Simulation summary

| Formula | Symmetry | System | Theory | Remark | Ru-rich equilibrium activation enthalpy of diffusion via V_Ru, with its most stable site as the zero of energy [eV] | Equilibrium activation energy Q for diffusion via Al vacancies in the Ru-rich limit, measured from its lowest-energy site [eV] | Equilibrium activation energy Q for diffusion via Ru vacancies in the Al-rich limit, measured from its lowest-energy site [eV] | Al-rich equilibrium activation enthalpy of diffusion via V_Al, with its most stable site as the zero of energy [eV] |
|---|---|---|---|---|---|---|---|---|
| cubic RuAl | Pm3̄m | Ti solute, chemical potentials bounded by the elemental phases or spontaneous vacancy formation, competing compounds not considered | optB86b-vdW on r²SCAN geometries | the same calculation in r2SCAN missed its lab check; this route is in doubt | 5.56 | 5.71 | 2.37 | 7.55 |